[PBEsol] N2TaW (space group Imm2) (remark: doubtful: it includes the strain energy of another functional's geometry): ΔEf = -0.84 eV atom⁻¹
[r2SCAN] cubic lead hafnate: incompressibility = 179 GPa [lab value: PbHfO3 (orthorhombic perovskite, Pbam): bulk modulus = 142 GPa]
[AM05] LiPtSi (space group F-43m): electronic density of states near the Fermi level (within about 0.2 eV) = 0.440 states/eV per atom, average Fermi velocity = 8.310 10⁵ m/s
[r2SCAN] O8TaTi2Zr (space group Cmm2) (remark: doubtful: it includes the strain energy of another functional's geometry): ΔEf = -3.35 eV atom⁻¹
[PET-OMat-S (machine-learned potential)] TaNb2VN4 (space group R3m): polycrystalline shear modulus in the Voigt-Reuss-Hill approximation = 80.00 GPa, Young's modulus E in the Hill approximation = 217.3 GPa, elastic modulus C11 = 344.9 GPa, elastic modulus C12 = 220.2 GPa, elastic modulus C13 = 205.3 GPa, elastic modulus C33 = 345.5 GPa
[PBE] ordered In0.5GaAl0.5O3 (space group Cm): volume = 11.5 Å³/atom
[AM05] ordered In0.5Al0.5P0.5As0.5 (space group R3m): me* = 0.08 m0
[GW (G₀W₀@PBEsol)] CdMgSe3Zn (space group P3m1): computed electronic band gap = 1.85 eV